Crystal, Symmetry, Theory, Remark, Formation energy [eV atom⁻¹]
C2CaHfNi2, P-4m2, PET-OMat-S (machine-learned potential), -, -0.28
Mn2V2GeSi, P4mm, SevenNet-l3i5 (machine-learned potential), not the ground state, -0.31
Co8Fe2MnPt, Pmm2, PET-OMat-S (machine-learned potential), -, -0.01
BaAl2SnO6, P4/mmm, DFT-LDA, doubtful: it includes the strain energy of another functional's geometry, -2.63
C2GeIn4, R3m, rev-vdW-DF2, -, 0.80
N4NbSc2Ta, P-6m2, PET-OMat-S (machine-learned potential), -, -1.69
CoHf2Ru2Si4, Imm2, GGA-PBEsol, -, -0.50
AlMn3Zn2, P4/mmm, GGA-PBE, -, -0.06
Ca2LaNaO12Ti4, P-42m, SevenNet-0 (machine-learned potential), -, -3.12
NbPbC2, P-3m1, PET-OMAD-S (machine-learned potential), -, 0.77
AlAsScTa, Pmmn, r²SCAN, -, -0.42
SnZnS2, P4/mmm, PET-OMAD-S (machine-learned potential), -, -0.08